First-principles data

When a complex of N on the O site and Al on the La site in hexagonal La2O3 (charge 0, spin 1/2, on the O site with 6 La at a mean 2.73 Å, about Cs symmetry, nucleus: La with 6 O at 2.36 to 2.85 Å and 1 N at 2.75 Å, 2.75 Å from the atom with the most spin, mean of 2 alike) is calculated with r²SCAN on HSE06 geometries (remark: this charge is never the stable one; the isotropic part lacks core polarization), the isotropic HFCC for lanthanum-139 is -18.5 MHz and the b(¹³⁹La) (A∥ = a_iso + 2b) is -1.67 MHz.